Calculated properties

Task: estimate the rSCAN result for Sn2Al2MnRe (space group P-4m2, tetragonal) (remark: doubtful: it includes the strain energy of another functional's geometry).
Answer: formation energy per atom -0.07 eV per atom